We ran PET-OMat-S (machine-learned potential) on Mo2Pt4NiSi5 (Pm) (uniaxially strained by -2% along [001]) and found that its strain-induced change in total energy is 3.255 meV per atom and its axial stress under uniaxial loading (tensile positive) is -3.512 GPa.

We ran MACE-MPA-0 (machine-learned potential) on CaCeZr2O7 (Imma) ((100) plane strained biaxially by +1.5%) and found that its strain-induced change in total energy is 5.053 meV per atom and its average in-plane stress (σ_xx + σ_yy)/2 (tensile > 0) is 3.820 GPa.

When Hf2Zr2CN3 (R-3m) (-1.5% biaxial strain in the (0001) plane) is calculated with PET-OMat-S (machine-learned potential), the strain-induced change in total energy is 7.711 meV per atom and the average in-plane stress (σ_xx + σ_yy)/2 (tensile > 0) is -6.912 GPa.

We ran PET-OMat-S (machine-learned potential) on Si3GeO8 (Pmmm) (uniaxially strained by +1% along [100]) and found that its strain-induced change in total energy is 1.312 meV per atom and its axial stress under uniaxial loading (tensile positive) is 4.926 GPa.

When Ga4Al4NP7 (Cm) ([001]–[010] shear strain: +3.6%) is calculated with GFN1-xTB (tight binding), the strain-induced change in total energy is 3.325 meV per atom and the shearing stress is 1.436 GPa.

When BaZrAl4Ge4 (P2/m) (-1.5% biaxial strain in the (001) plane) is calculated with GGA-PBE (remark: doubtful), the strain-induced change in total energy is 2.672 meV per atom.

We ran PET-OMat-S (machine-learned potential) on AuIn2Sn2 (C2/c) (uniaxially strained by +1.2% along [001]) and found that its strain-induced change in total energy is 0.341 meV per atom and its axial stress under uniaxial loading (tensile positive) is 0.348 GPa.

When HgZn2S3 (P3m1) ((0001) plane strained biaxially by +1%) is calculated with PET-MAD-S 1.6 (machine-learned potential), the strain-induced change in total energy is 1.572 meV per atom and the average in-plane stress (σ_xx + σ_yy)/2 (tensile > 0) is 1.142 GPa.

We ran CHGNet 0.3.0 (machine-learned potential) on Be3CdO4 (Pm) (-1.5% biaxial strain in the (001) plane) and found that its strain-induced change in total energy is 3.118 meV per atom and its average in-plane stress (σ_xx + σ_yy)/2 (tensile > 0) is -3.635 GPa.

We ran MACE-MPA-0 (machine-learned potential) on Hf3Ti2N5 (R-3m) (uniaxially strained by +1% along [11-20]) and found that its strain-induced change in total energy is 1.123 meV per atom and its axial stress under uniaxial loading (tensile positive) is 3.305 GPa.

When WSn3O8 (Pmmm) ((100) plane strained biaxially by -0.5%) is calculated with GGA-PBEsol, the strain-induced change in total energy is 0.579 meV per atom and the average in-plane stress (σ_xx + σ_yy)/2 (tensile > 0) is -1.188 GPa.

We ran GFN1-xTB (tight binding) on TiO2 (Fd-3m) ((001) plane strained biaxially by -1.5%) and found that its strain-induced change in total energy is 1.726 meV per atom and its average in-plane stress (σ_xx + σ_yy)/2 (tensile > 0) is -0.876 GPa.